{"formula": "α-Al2O3", "case": "complex of Ca incorporated on the Al sublattice and Ga incorporated on the Al sublattice, charge 0, spin 1/2, about C1 symmetry, nucleus: Ca with 6 O at 2.08 to 2.32 Å, part of the defect, 4.13 Å from the atom with the most spin", "xc": "DD-PBE0 on HSE06 geometries", "quadrupole coupling eQVzz/h of ⁴³Ca [MHz]": -4.78, "net spin on the atom (in its Voronoi cell) [electrons]": 0.011}
{"formula": "first transition state in the aqueous cleavage of the Ti-O bond of TiF3-OSi(OH)3 (a cluster model of a silicate of Ti) by F⁻", "case": "3 further explicit waters, etchant at 1 mol/L, a path on which the metal first binds the new group; at this point: Ti-F forms and 2 H transfers", "xc": "ωB97M-V/SMD//B3LYP-D4", "Ti-O Wiberg bond order (bond to the leaving group)": 0.56, "intrinsic atomic orbital charge on the central Ti [e]": 1.59, "intrinsic atomic orbital charge on the leaving O [e]": -0.99, "Ti-F Wiberg bond order (forming bond)": 0.22}
{"formula": "β-Si3N4(0001) (NH2: 6.0 nm⁻², NH: 6.0 nm⁻²)", "case": "band of the N-H stretch of hydrogen-bonded NH2 bonded to Hf and Si (the higher in wavenumber of 2 such; one mode per cell) at the reacting site after the step N-HfCl(NH2)2* + NH3 → N-Hf(NH2)3* + HCl (earlier: HfCl4 binds at N-H and loses Cl as HCl, then NH3 replaces the grafted group's Cl with NH2, releasing HCl (twice)), 1.5 nm² supercell", "xc": "r2SCAN+rVV10", "remark": "such values missed their lab check in r2SCAN+rVV10; the product may have lower forms", "harmonic wavenumber [cm-1]": 3374, "harmonic wavenumber with D in place of H [cm-1]": 2448}
{"formula": "orthorhombic TiSi2", "sg": "Cmcm", "case": "Sn incorporated on the Ti sublattice", "xc": "DFT (r2SCAN)", "remark": "not checked against measurements", "solution energy (against bulk Sn and bulk Ti) [eV]": 6.49}